DFT results

Task: estimate the r²SCAN+D3(BJ) result for Pt2RhCu3 (space group P4/mmm).
Answer: atomic volume 13 Å^3/atom

Q: What does PBEsol give for Ga4B3P7 (space group R3m)?
A: The lowest zone-center optical phonon frequency (negative if imaginary) is 55.19 cm-1, the average κ_L at 300 K is 32.90 W/(m·K), the lattice thermal conductivity perpendicular to the c axis at 300 K is 35.73 W/(m·K), the lattice thermal conductivity κ_L along c at 300 K is 27.22 W/(m·K) and the average lattice thermal conductivity of the isotopically pure crystal at 300 K is 34.95 W/(m·K).

Task: estimate the vdW-DF3-opt2 result for CsBaHgSb (space group F-43m).
Answer: hole effective mass (harmonic mean over directions) 0.366 m_0, G_VRH 12.80 GPa, aggregate Young's modulus Y (VRH) 32.37 GPa, C11 35.19 GPa and C12 16.76 GPa

Task: estimate the r2SCAN result for Mn4GaC (space group I422) (remark: not the ground state; doubtful).
Answer: lowest zone-center optical phonon frequency (negative if imaginary) -101.1 cm-1

Task: estimate the PBEsol0 result for Rb2PoI6 (space group I4/m).
Answer: calculated smallest valence-to-conduction band gap at the same k-point 3.234 eV

Task: estimate the PBEsol result for CdMg3S2Te2 (space group Pm) (remark: doubtful).
Answer: total (electronic + ionic) dielectric constant 9

Q: What does r2SCAN give for Sr3Sb2O8 (space group R-3m)?
A: The atomic volume is 16 Å^3/atom.

Q: What does HSE06 give for Al2B4AsP3Sb2 (space group Cm)?
A: The average P nearest-neighbor distance is 2.011 Å and the average As nearest-neighbor distance is 2.206 Å.

Task: estimate the HSE06 result for φ-AgIn2 (space group I4/mcm) (at 1 GPa) (remark: without LO-TO splitting).
Answer: highest optical phonon frequency at Γ 182 cm-1

Task: estimate the r2SCAN result for Cd2Pb2P3Sb (space group C2).
Answer: ρ 6.068 g/cm^3, average nearest-neighbor distance 2.621 Å, lattice parameter a 13.72 Å, b 6.138 Å, lattice parameter c 6.197 Å and angle between the a and c axes of the conventional cell 116.5 deg

Q: What does SCAN give for Ti3CoIr2Al6 (space group Cmmm) (remark: doubtful: it includes the strain energy of another functional's geometry)?
A: The formation energy from the elements is -0.7 eV/atom.

Q: What does HSE06 give for ZnSc2InN (space group P4/mmm) (on the lattice of MgSc2InN)?
A: The calculated band-gap energy is 0.0 eV.

Task: estimate the PBEsol result for GaAl4BP6 (space group Cm).
Answer: electron effective mass 0.38 m_0

Task: estimate the PBEsol result for BaNiAs (space group P-6m2).
Answer: formation energy from the elements -0.7 eV/atom

Q: What does r2SCAN give for Zn5S2SeTe2 (space group R3m) (+0.5% uniaxial strain parallel to [1-100]) (remark: without LO-TO splitting)?
A: The highest optical phonon frequency at Γ is 327 cm-1.

Q: What does PBEsol give for Zr2CSb (space group P6_3/mmc)?
A: The K_0 is 144 GPa.

Task: estimate the optB88-vdW result for HfZrS3Te (space group P3m1) (+1.5% biaxial strain in the (0001) plane, other dimensions held).
Answer: electronic density of states near the Fermi level (within about 0.2 eV) 0.210 states/eV per atom, elastic strain energy 4.638 meV per atom and mean in-plane stress (negative in compression) 2.020 GPa

Task: estimate the HSE06 result for HfRh2Fe (space group P4/mmm) (remark: not the ground state).
Answer: lowest zone-center optical phonon frequency (negative if imaginary) 134.6 cm-1

Q: What does PBEsol give for NaAuSe2 (space group C2/m)?
A: The ⟨d_NN⟩ (Se site, 2-fold coordination) is 2.494 Å.

Task: estimate the r2SCAN result for half-Heusler MnCoTe (-1.5% uniaxial strain parallel to [111]) (remark: without LO-TO splitting).
Answer: highest optical phonon frequency at Γ 249 cm-1

Q: What does PBEsol give for PbTi4O9 (space group C2)?
A: The atomic volume is 13 Å^3/atom.

Q: What does PBEsol give for Al2PAs (space group Pmc2_1) (+1% uniaxial strain parallel to [100]) (remark: without LO-TO splitting)?
A: The highest optical phonon frequency at Γ is 421 cm-1.

Task: estimate the HSE06 result for VRh (space group Cmmm) ((100) plane strained biaxially by +1.5%).
Answer: lowest zone-center optical phonon frequency (negative if imaginary) 147.7 cm-1

Q: What does LAK give for Ti2NbRuAl4 (space group Pmmm)?
A: The calculated band-gap energy is 0.0 eV.